Computed values

When BaAl₂ (Imma, no. 74) is calculated with DFT-r2SCAN, the Bader partial charge averaged over Ba sites is 1.07 e and the Bader partial charge averaged over Al sites is -0.53 e.
When Y5Si2Bi2 (Cmce) is calculated with r²SCAN+rVV10, the Bader partial charge averaged over Y sites is 1.56 e, the Bader partial charge averaged over Si sites is -2.14 e and the Bader partial charge averaged over Bi sites is -1.77 e.